Calculations on RbTlAgI3 (space group P21/m) with r2SCAN+rVV10 yield a calculated band gap of 2.85 eV.

With HSE, we obtain for cubic strontium yttrium ruthenate (space group Fm-3m) a calculated band gap of 2.12 eV.

Calculations on orthorhombic MgRuSn2 (space group Cmcm) with r²SCAN yield a calculated band gap of 0.00 eV.

Calculations on rhombohedral Na2Pb(OH)6 (space group R-3) with HSE yield a calculated band gap of 4.00 eV.

Calculations on monoclinic Li2NpTe3 (space group C2/m) with r2SCAN+rVV10 yield a calculated band gap of 0.87 eV.

Calculations on orthorhombic CaLaNi2Ge4 (space group Amm2) with r²SCAN yield a calculated band gap of 0.00 eV.

Calculations on monoclinic PdTeO4 (space group P21/c) with HSE yield a calculated band gap of 1.21 eV.

With HSE, we obtain for orthorhombic discandium trisulfide (space group Fddd) a calculated band gap of 1.99 eV. In the lab, it shows a band gap of 2.8 eV.